Calculated properties

Calculations on a neutral Se vacancy in HfSnS2Se2 in P2/m (under +0.5% of biaxial strain in the (100) plane, 24-atom cell) with r²SCAN+rVV10 yield an electronic DOS in a window of about ±0.4 eV centered on the Fermi energy of 0.098 states/eV per atom.